BiSbTe3 [P2/m], aluminum atom occupying a bismuth lattice site, ordered alloy; r2SCAN+rVV10; Bader charge of the Al atom in charge state 0 1.86 e
6-coordinate surface site on α-AlF<sub>3</sub>(01-12), top Al atom (originally bonded to 6 F) carrying 2 Cl (the surface has 2 F fewer), cell area 1.92 nm²; r2SCAN+rVV10 (remark: a state may be metastable); Bader net atomic charge (NAC) of Al 2.61 e; net Bader charge of all ligands -1.59 e; outward movement of the Al atom -0.10 angstrom; minimum Al-surface bond length 1.78 angstrom; N<sub>b</sub>(Al–surface), remaining 4